Calculated properties

compound, symmetry, functional, result
C₈H₅F₆NO₄S₂, "Fdd2, no. 43", r2SCAN+SOC, valence spin splitting 0.00 meV; conduction spin splitting 1 meV
ussingite (Na₂AlSi₃O₉H), -, r²SCAN, mean Bader basin volume (Na) 9.1 Å³; mean Bader basin volume (Al) 3.5 Å³; mean Bader basin volume (H) 1.3 Å³; mean Bader basin volume (Si) 2.8 Å³; mean Bader basin volume (O) 18.2 Å³